Computed values

HSE12s predicts that LaCoSi2 (space group Cmcm) (remark: doubtful) has an atomic volume of 19.0 Å³ per atom.
r2SCAN+rVV10 predicts that In2CdF4 (space group No. 139) (+1.2% biaxial strain in the (001) plane) has an atomic volume of 16.4 Å³ per atom.
PET-OMAD-S (machine-learned potential) gives Li2YAlO4 (space group No. 121) an atomic volume of 10.1 Å³ per atom.
PET-MAD-S 1.6 (machine-learned potential) predicts that La4CSeS2 (space group No. 10) has an atomic volume of 25.2 Å³ per atom.
MACE-MPA-0 (machine-learned potential) predicts that Ti6Ge2Si (space group No. 189) has an atomic volume of 16.0 Å³ per atom.
PBEsol gives Au2AlBSe4 (space group No. 82) an atomic volume of 21.1 Å³ per atom.
r2SCAN+D3(BJ) predicts that Mg4SO3 (space group No. 38) has an atomic volume of 14.5 Å³ per atom.
PET-OMAD-S (machine-learned potential) gives SrCaPt3Zn (space group No. 160) (at 20 GPa) an atomic volume of 16.4 Å³ per atom.
HSE06 predicts that Sr2Ag8ZnHg (space group P-6m2) has an atomic volume of 22.4 Å³ per atom.
PET-OMAD-S (machine-learned potential) gives TiAg2Al (space group No. 225) an atomic volume of 16.1 Å³ per atom.
PBEsol gives ordered In0.25Ga0.5Al0.25Sb0.5As0.5 (space group No. 38) an atomic volume of 27.0 Å³ per atom.
PBEsol predicts that FrRbK2OBr2 (space group No. 107) has an atomic volume of 34.3 Å³ per atom.
SevenNet-l3i5 (machine-learned potential) predicts that CsTlIn2I4 (space group No. 10) (+1% uniaxial strain along [010]) has an atomic volume of 47.9 Å³ per atom.
PBEsol gives Li2CdSnBr6 (space group No. 146) (-1.5% biaxial strain in the (10-10) plane) an atomic volume of 26.3 Å³ per atom.
PBEsol gives HfTi3O8 (space group C222) an atomic volume of 12.0 Å³ per atom.
MS-PBEl gives ordered AgIn0.5Ga0.5SeTe (space group No. 5) an atomic volume of 29.6 Å³ per atom.